HSE06 (relaxed in HSE06) gives an interstitial O2 molecule in 1:4:1 amorphous In-Ga-Zn oxide (ratio In:Ga:Zn) (adjacent to a void, where the charge 0 state is a triplet O2 molecule with one O bound to In (2.50 Å) and one bound to no metal) (remark: a learned potential made the glass; not checked against measurements, and a related check on crystals missed; one site in one model) an effective correlation energy U of 0.17 eV. HSE06 gives V_In near the HfO2/In-terminated InAs(001) interface (6.7 Å into the InAs from interface 2, the lower cation-terminated (001) face of InAs against HfO2, at a site bonded to 4 As) (remark: one site in one model; a broken-symmetry spin state; this method missed its lab check) a spacing of the (q/q−1) and (q+1/q) charge transition levels, U_eff = ε(q/q−1) − ε(q+1/q), at q = -2 of 0.37 eV.